Q: What does PBEsol give for GaScSb2 (P3m1)?
A: The formation energy from the elements is -0.21 eV/atom.

Q: What does LDA give for Al7GaP8 (R3m) (remark: doubtful: it includes the strain energy of another functional's geometry)?
A: The formation energy from the elements is -0.61 eV/atom.

Q: What does PBEsol give for Au2GeS3 (Cc)?
A: The formation energy from the elements is -0.07 eV/atom.

Task: estimate the PBE result for LuCaNa3Se4 (P-43m).
Answer: formation energy from the elements -1.28 eV/atom

Task: estimate the WC result for GaIn2Sb2P (Imm2).
Answer: formation energy from the elements -0.09 eV/atom

Task: estimate the PBEsol result for Ag4In (P-6m2).
Answer: formation energy from the elements 0.03 eV/atom

Task: estimate the r2SCAN+rVV10 result for TiMoSe3Te (P3m1) (remark: doubtful: it includes the strain energy of another functional's geometry).
Answer: formation energy from the elements -0.82 eV/atom

Task: estimate the r2SCAN+rVV10 result for CoPt2NiSi4 (Pm) (remark: doubtful: it includes the strain energy of another functional's geometry).
Answer: formation energy from the elements -0.61 eV/atom

Q: What does PET-OMat-S (machine-learned potential) give for InScN2 (P4/mmm)?
A: The formation energy from the elements is -0.79 eV/atom.

Q: What does MACE-MPA-0 (machine-learned potential) give for Ga2AsSb (P3m1)?
A: The formation energy from the elements is -0.23 eV/atom.

Task: estimate the PBEsol result for Sn8AgPd (C222).
Answer: formation energy from the elements -0.16 eV/atom

Q: What does PBE+U give for BiPbGd (I41/amd)?
A: The formation energy from the elements is -0.46 eV/atom.

Task: estimate the optB88-vdW result for GaYN2 (R-3m).
Answer: formation energy from the elements -1.16 eV/atom

Q: What does PET-OMAD-S (machine-learned potential) give for MoTa2 (P-3m1)?
A: The formation energy from the elements is -0.10 eV/atom.

Task: estimate the PBEsol result for AlGa7N6Sb2 (Pm).
Answer: formation energy from the elements -0.20 eV/atom

Task: estimate the rVV10 result for AlW3 (Pm-3n).
Answer: formation energy from the elements -0.05 eV/atom

Task: estimate the PBEsol result for Ni3IrGeSi3 (Pm).
Answer: formation energy from the elements -0.56 eV/atom

Q: What does PET-OMat-S (machine-learned potential) give for Ta3Hf4 (Imm2)?
A: The formation energy from the elements is 0.19 eV/atom.

Task: estimate the PET-OMAD-S (machine-learned potential) result for Al2PdZn (Fm-3m).
Answer: formation energy from the elements -0.35 eV/atom

Q: What does revTPSS give for Ti2SrCaO6 (P4/mmm) (remark: doubtful: it includes the strain energy of another functional's geometry)?
A: The formation energy from the elements is -3.15 eV/atom.

Q: What does PBEsol give for V2Te3 (P-31c)?
A: The formation energy from the elements is -0.29 eV/atom.

Q: What does LDA give for PtTe (P63/mmc)?
A: The formation energy from the elements is -0.13 eV/atom.

Task: estimate the PBEsol result for γ'-MoC (remark: doubtful: it includes the strain energy of another functional's geometry).
Answer: formation energy from the elements -0.12 eV/atom
Measurements on MoC (phase not stated) find a formation enthalpy of -2 kcal/mol (298 K).

Task: estimate the PBEsol result for Zn2Hg3CdTe6 (P3m1).
Answer: formation energy from the elements -0.24 eV/atom